Computed values

At the r2SCAN+rVV10 level, rutile MgF2 (P42/mnm) shows a calculated band gap of 7.75 eV. Experimentally, it has a band gap of 12.0 eV.
At the SCAN level, Ge2BiGaSe5 (P3m1) shows a calculated minimum direct band gap of 0.498 eV.
According to DFT (LDA), ZrPb4Ge5 (I-4) has a calculated band gap of 0.19 eV.
According to DFT (LDA), GaAlSb2 (R3m) has a Debye characteristic temperature from elastic data of 279.6 K.
According to SevenNet-0 (machine-learned potential), Ta3Al3C5 (P63/mmc) has a lowest optical-branch frequency at the BZ center (negative for an imaginary mode) of 29.93 cm-1.
According to DFT (r2SCAN), Ti3VSi2Ge2 (Pmmm) (pressurized to 12 GPa) (remark: without LO-TO splitting) has a highest Γ-point phonon frequency of 404 cm-1.
According to PET-OMAD-S (machine-learned potential), AuHg (P63/mmc) has an atomic volume of 22.1 A^3/atom.
At the PW91 level, Ba2CaTa3O9 (P4/mmm) (remark: doubtful: it includes the strain energy of another functional's geometry) shows a heat of formation of -2.92 eV/atom.
At the DFT-PBEsol level, PbSnSSe (Pmm2) shows an a of 4.176 Å, a lattice parameter b of 5.916 Å, a lattice parameter c of 4.276 Å, a density ρ of 6.868 g/cm3, a nearest-neighbor distance averaged over all atoms of 2.856 Å and a shortest bond length from Se to its first coordination sphere of 2.961 Å.
According to HSEsol, AlF3 (Pm-3m) has a calculated minimum direct band gap of 10.52 eV. In experiments on AlF3 (R-3c), the band gap is 11.0 eV (approximate value).
According to SevenNet-0 (machine-learned potential), TiWN2 (P-6m2) has a heat of formation of -0.98 eV/atom.
At the DFT (r2SCAN) level, V2MoN3 (Immm) (cell parameters taken from Ti2MoN3) (remark: doubtful) shows a calculated band gap of 0.00 eV.
At the PBE+D3(BJ) level, WMoS4 (Cm) (under biaxial strain of -1.2% in the (100) plane) shows an atomic volume of 17.0 A^3/atom.
At the SevenNet-0 (machine-learned potential) level, NaPt3B (P6/mmm) shows a heat of formation of -0.45 eV/atom.
At the SevenNet-l3i5 (machine-learned potential) level, Sn3Ge3N8 (P-6) (-1% biaxial strain in the (0001) plane) shows an atomic volume of 14.6 A^3/atom.
At the PET-OMAD-S+D3(BJ) (machine-learned potential) level, CuInBr4 (P2/m) shows a lowest optical-branch frequency at the BZ center (negative for an imaginary mode) of 19.25 cm-1.